Calculated properties

At the r2SCAN-D4//ωB97X-D3(BJ) level, the insertion reaction SiF4 + SiCl2 → SiCl2FSiF3 in the gas phase shows a ΔH_rxn at 298 K of -127.1 kJ mol⁻¹. At the r2SCAN+rVV10 level, La-doped antipolar orthorhombic Pbca Hf0.5Zr0.5O2 with 6.25% La on the cation sites and 1.56% charge-compensating O vacancies on the O sites (lattice-matched to the polar phase's (111) plane under -1% biaxial strain, own minimum-energy orientation, cation disorder from a single Hf15Zr15La2O63 SQS) shows a Q_Bader(La), mean of 2.13 e, a Q_Bader(Hf), mean of 2.72 e, a Q_Bader(Zr), mean of 2.68 e and a Q_Bader(O), mean of -1.35 e. According to PBE0-D3(BJ) on r2SCAN+rVV10 geometries, the reaction Si-C + HCl → Si-Cl + H-C of one molecule with one Si-C bond in hydrogenated amorphous silicon carbonitride (SiCN:H) with 39% H (modelled as Si36N22C28H54) (at one 1.85 Å bond picked as typical, with the attacked Si bonded to 1 H, 1 N and 2 C, and the leaving C to 1 H and 3 Si at angles of 106°, 110° and 116° to the bond) (remark: not checked against measurements; the glass is a bond-switching model) has an E(pre-reaction complex) − E(empty glass) − E(free molecule) of -0.24 eV. At the rev-vdW-DF2//r2SCAN+rVV10 level, the reaction H* + H* → H2(g) (recombinative desorption) at two neighbouring atoms of a step's edge (C-H and C-H) on H-terminated 4H-SiC(0001) with bilayer steps (cell cross-section 2.62 nm² parallel to the surface) (remark: r2SCAN+rVV10 missed its lab check on barriers; a higher saddle may lie on the way; a spin crossing wasn't calculated; its electronic state is in doubt; the saddle covers only part of the step) shows a ΔE‡_rev (adsorbed products) of 0.41 eV. According to LC-ωPBE-D3(BJ)/SMD//B3LYP-D4, Si–N hydrolysis (cluster: Si(OH)3-NHSi(CH3)3, model for: SiCN, reagent and solvent: water) (associative route in pure H₂O, 3 explicit waters in addition to the reactants) (remark: this method missed its lab check) has a complexation free energy at 25 °C (reactant complex minus separated reactants) of 12.7 kJ mol⁻¹, a ΔG‡(TS1) relative to separated reactants (Si–O formation + 2 H transfers, 25 °C) of 81.5 kJ mol⁻¹, a free energy of the adduct intermediate relative to the isolated reactants at 25 °C of 17.0 kJ mol⁻¹, a G_rel(TS2) at 25 °C (Si–N bond rupture, isolated reactants = 0) of 28.8 kJ mol⁻¹ and a Gibbs free energy of the product complex relative to the separated reactants at 25 °C of -18.9 kJ mol⁻¹. At the rev-vdW-DF2 level, an ordered monolayer of the thiol C4H10S (R-SH → RS* + ½ H2, R = butyl) on pristine Cu(111) (molecules packed at 4.55 per nm², 1 to a cell) (remark: not checked against measurements; without the metal adatoms that real thiolates bind) shows a reaction energy per molecule relative to the uncoated surface and gas-phase molecules (negative = favorable) of -1.37 eV and an area-normalized reaction energy with respect to the uncoated substrate and the vapor (negative values favorable) of -6.3 eV/nm². According to rev-vdW-DF2//r2SCAN+rVV10, the reaction N-H* + HfCl4 → N-HfCl3* + HCl at a full inhibitor layer of acetylacetone (enol) (bound by Hacac + NH2* → C5H7O2* + NH3; 3.4 per nm²), less one molecule per cell, on amorphous Si3N4 with 4.3 NH2 and 4.3 NH per nm² (1.16 nm² cell) (remark: not checked against measurements; its edge-sharing tetrahedra may be unusually reactive; one patch of a glass that a learned potential made; the separated products may be too high; the slab has a lower form) has an energy of the separated products relative to the separated reactants of 0.78 eV. According to B2GP-PLYP-D3(BJ)//ωB97X-D3(BJ), the gas-phase dissociative electron attachment e⁻ + BMe(NMe2) → B(NMe2) + CH3⁻ (remark: not checked against measurements) has a reaction threshold energy from thermochemistry at 0 K of 2.96 eV. At the DFT (r2SCAN) level, an O atom (bonded to 2 Ga and 1 Zn; 3.61 Å from the defect) at an O vacancy (charge 0; the missing O was bonded to 1 In, 1 Ga and 1 Zn; nearest metals Zn at 1.6 Å, Ga at 1.8 Å, In at 2.5 Å, Zn at 2.6 Å and In at 3.1 Å) in amorphous InGaZnO4 of low density (5.24 g/cm³) (remark: not checked against measurements; a learned potential made the glass; with the core hole its sign may differ) shows an initial-state O 1s binding energy relative to the average for oxygen in the defect-free film of 0.09 eV and an initial-state oxygen 1s core-electron binding energy minus that of the same atom without the defect of -0.33 eV. According to hybrid DFT (HSE06), the B_{N} defect in InN (μi = μi(pure element) for every species) (remark: an unsure finite-size correction; not checked against measurements) has a midgap formation energy of 0.99 eV, a preferred defect charge q with the electron chemical potential at mid-gap of 2 e and a defect formation energy at the valence band maximum (q = +2) of 0.31 eV. According to r2SCAN+rVV10, rocksalt-structured AlN with substitutional Er at a cation fraction of 8.33% (unstressed, disorder represented by a single Al44Er4N48 quasirandom cell) has an effective coordination number of Al of 5.8, a mean bond length around Al of 2.039 Å, an effective coordination number of Er of 6.0, a mean bond length around Er of 2.225 Å, an effective coordination number of N of 5.7 and a mean bond length around N of 2.049 Å. At the hybrid DFT (HSE06) level, the Ga_{P} defect in InP (overall spin moment 3 μB when the defect charge is +1, 2 μB when it is 0) (remark: the same atoms are lower as another defect; the spin is unsure; such values missed their lab check) shows a photoluminescence linewidth at 0 K for recombination of a conduction-band electron with the defect in charge state +1 of 0.17 eV and a 0 K emission peak width (FWHM) for capture of a VBM hole by the 0 charge state of 0.15 eV. At the r2SCAN ΔSCF on r2SCAN+rVV10 geometries level, a Hf atom (in C6H18HfN3; bonded to 3 N, and to 3 O of the surface) of the adsorbed product of the step Hf(NMe2)4 → Hf(NMe2)3* + NMe2* on bare rutile TiO2(110) (coverage 0.87 per nm²) (remark: not checked against measurements; the product may have lower forms; less sure for a transition metal in a compound) shows a ΔBE(Hf 4f7/2) vs. Hf bound to 4 N in Hf(NMe2)4(g) of 1.47 eV, an initial-state part of the Hf 4f7/2 shift (relative to Hf bonded to 4 N in gaseous Hf(NMe2)4) of 2.62 eV and a final-state (screening) part of the Hf 4f7/2 shift (relative to Hf bonded to 4 N in gaseous Hf(NMe2)4) of -1.15 eV. According to detailed balance with unit sticking on rev-vdW-DF2, AlH2(dmap) adsorbed on Al-terminated θ-CuAl2(001) (dmap: 1-dimethylamino-2-propoxide) (remark: this method missed its lab check on binding energies) has a lg(k_des/s⁻¹) at T = 200 °C of -4.3, a lg(k_des/s⁻¹) at T = 300 °C of -0.3 and a lg(k_des/s⁻¹) at T = 400 °C of 2.5. According to optB88-vdW//rev-vdW-DF2, Al(CH3CH(CH2)CH3)2Cp adsorbed on Al-terminated γ-TiAl(110) (remark: the same calculation in rev-vdW-DF2 missed its lab check; some starts fell apart, so it may be short-lived) has a formation energy E_f with respect to Al(CH3CH(CH2)CH3)2Cp(g) of -0.96 eV and a formation energy relative to Al(s), CH4(g) and H2(g) of 9.70 eV. According to HSE06-D3//r2SCAN+rVV10, OH on α-cristobalite SiO2 (101) with 4.9 F per square nanometre (0.61 intact molecules per nm²) (remark: not checked against measurements) has a binding energy to the surface (negative if bound) of -0.17 eV. At the PBEsol (partly with r2SCAN force constants) + T-matrix and Boltzmann transport level, the Ti_{Al} defect in AlN (+1 charge state, 1 × 10²⁰ defects per cm³, excluding scattering by free carriers, isotropic average) (remark: the same calculation in r2SCAN missed its lab check on dopants that give free carriers; the defect's scattering is probably a little low) shows a relative decrease in lattice thermal conductivity κL at 300 K of 33 % and an excess thermal resistivity at 300 K of 1.6 m K/kW. At the rev-vdW-DF2 level, an adlayer of Me-amd on Al/Rh-terminated RhAl(110) (1.01 nm² cell, Me-amd: N,N'-dimethylacetamidinate) shows a φ (coverage 1.0 nm⁻²) of 3.86 eV, a mean atoms-in-molecules (Bader) net charge per adsorbate at 1.0 per square nanometre of -0.65 e, a φ (coverage 2.0 nm⁻²) of 3.03 eV, a mean atoms-in-molecules (Bader) net charge per adsorbate at 2.0 per square nanometre of -0.76 e, a φ (coverage 3.0 nm⁻²) of 2.63 eV and a mean atoms-in-molecules (Bader) net charge per adsorbate at 3.0 per square nanometre of -0.84 e. According to scalar-relativistic r2SCAN, a pair of neutral Ar and Se atoms in vacuum (spin treatment: unrestricted, state: lowest found) has a ⟨S^2⟩ at 0.2 Å separation of 2.00, a ⟨S^2⟩ at 0.25 Å separation of 2.01, a ⟨S^2⟩ at 0.3 Å separation of 2.01, a ⟨S^2⟩ at 0.35 Å separation of 2.00, a ⟨S^2⟩ at 0.4 Å separation of 2.00 and a ⟨S^2⟩ at 0.45 Å separation of 2.01. According to B2GP-PLYP-D3(BJ)//ωB97X-D3(BJ), the gas-phase ion-pair formation e⁻ + ZrCl4(PMe3) → ZrCl4⁻ + PMe3⁺ + e⁻ (remark: not checked against measurements) has a reaction threshold energy from thermochemistry at 0 K of 7.33 eV. At the harmonic transition-state theory on RPBE//rev-vdW-DF2 level, SiH3I(ads) → SiH2I(ads) + H(ads) on Si-terminated PtSi(011) (axes b < a < c) shows a log10 kb (s⁻¹ per site, unit coverages) at 300 °C of -1.6 and a log10 of the reactive uptake coefficient per gas-surface collision at T = 300 °C of -7.8. At the DFT (r2SCAN) level, Mg and Hf co-doped wurtzite AlN (12.5% and 12.5% of cation sites, respectively) (0 GPa, one Al36Mg6Hf6N48 quasirandom supercell, spatially uniform +P to −P switching through P6_3/mmc) (remark: the same calculation in r2SCAN+rVV10 missed its lab check; real films switch at far lower fields) shows an Ec,int from the path's maximum slope, forward direction of 17.7 MV/cm and an intrinsic coercive field from max. dE/dP along the path, backward switching of 17.9 MV/cm. According to ωB97X-D3(BJ), gaseous WClBr2⁻ (quintet, anion of: dibromochlorotungsten) has a Hirshfeld partial charge on tungsten of 0.09 e, a Hirshfeld partial charge on chlorine of -0.34 e, a Hirshfeld partial charge on each bromine atom of -0.38 e, a Hirshfeld spin population on the W atom of 3.51, a Hirshfeld spin population on the Cl atom of 0.13 and a Hirshfeld spin population ρ_spin of each Br of 0.18. At the r2SCAN+rVV10 level, the reaction Si-O + HF → Si-F + H-O of one molecule with one Si-O bond in amorphous Si36F8O68 representing fluorosilicate glass (SiOF) with 7 at.% F (a single typical 1.62 Å bond between the attacked Si (bound to 4 O) and the leaving O (bound to 2 Si, bond angle 150°)) (remark: the glass is a bond-switching model) shows a ZPE(pre-reaction complex) − ZPE(free molecule) − ZPE(empty glass) of 0.08 eV, a change in zero-point energy from the isolated gas molecule and empty glass to the transition state of 0.01 eV and a ZPE correction to the reaction energy (from the gas-phase molecule and pristine glass) of 0.11 eV. At the ωB97X-D3(BJ) level, gaseous MoH2⁻ (sextet, anion of: molybdenum dihydride) shows a Hirshfeld partial charge on molybdenum of -0.34 e, a Hirshfeld partial charge on each hydrogen atom of -0.33 e, a Hirshfeld spin population on the Mo atom of 4.90 and a Hirshfeld spin population ρ_spin of each H of 0.05. At the ωB97M-V without VV10//ωB97X-D3(BJ) level, gaseous GeCl2(OEt) (name: dichloro(ethoxo)germanium) (remark: not checked against measurements) shows a static isotropic electronic polarizability α_iso of 13.5 Å^3. At the r2SCAN+rVV10 level, a free-standing (101) film of 12 cation layers cut from polar orthorhombic (Pca21) ZrO2 (polar axis c, 1×2 cell, with 1 × (O²⁻ added on the positive face and O²⁻ taken off on the negative face) per 74 Å² cell) (remark: not checked against measurements) shows an average bond length of 2-fold coordinated O at the positive polar surface of 2.01 Å, an average Bader charge of 2-fold coordinated O on the positive polar surface of -1.26 e, an average bond length of 3-fold coordinated O at the positive polar surface of 2.14 Å and an average Bader charge of 3-fold coordinated O on the positive polar surface of -1.33 e. At the r2SCAN on HSE06 geometries level, Si on Hf's site in monoclinic HfO2 [P21/c] (charge -1, spin 1/2, about C1 symmetry, nucleus: O with 3 Hf at 2.07 to 2.15 Å, 2.66 Å from the atom with the most spin) (remark: in a test radical the isotropic part was over 25% off the all-electron value) shows an isotropic ¹⁷O hyperfine constant A_iso of -29.2 MHz and a ¹⁷O anisotropic hfi parameter (A∥ − a)/2 of -3.86 MHz. According to r2SCAN+rVV10//rev-vdW-DF2, the reaction MoF6(g) + 3 HCOOH(g) → Mo(s) + 3 CO2(g) + 6 HF(g) (remark: this method missed its lab check, putting depositions too far uphill) has an electronic energy of reaction of 1.75 eV, a Gibbs free energy of reaction at 200 °C and 1 bar partial pressure of each gas of -1.59 eV, a Gibbs free energy of reaction at 300 °C and 1 bar partial pressure of each gas of -2.24 eV and a Gibbs free energy of reaction at 400 °C and 1 bar partial pressure of each gas of -2.90 eV. According to ωB97X-D3(BJ), gaseous YCl3(OMe2)⁺ (doublet, cation of: trichloro(dimethyl ether)yttrium) has a vibrational zero-point energy of 2.324 eV. According to LDA + Kubo-Greenwood on PBEsol geometries, randomly placed B atoms on Si sites in CoSi2 [Fm-3m] (5.8 per 100 lattice sites, or 9% of the Si sites, atoms at rest, averaged over directions) (remark: not checked against measurements; many defects may have changed form on relaxing) has a ρ0 of 133 μΩ cm and a ρ_res/c (c = defect concentration) of 23 μΩ cm per % of sites. According to optB88-vdW//rev-vdW-DF2, the reaction Si2Cl6* → 2 SiCl3* on Si-terminated NiSi2(111) (remark: not checked against measurements) has a reaction energy E_rxn, non-interacting separate adsorbates of -1.39 eV.